Task: estimate the r²SCAN result for Sr3CaCu2O6 (Cm).
Answer: formation enthalpy -2.33 eV per atom

Q: What does r²SCAN give for La₂Cu₄ZnSn intermetallic (P3̄m1, trigonal)?
A: The formation enthalpy is -0.30 eV per atom.

Task: estimate the r²SCAN result for MgNi₃P₂ (magnesium nickel phosphide) (C2/m, monoclinic).
Answer: formation enthalpy -0.61 eV per atom

Task: estimate the r2SCAN+rVV10 result for SrIn₃Bi₂ intermetallic (C2/m, monoclinic).
Answer: formation enthalpy -0.33 eV per atom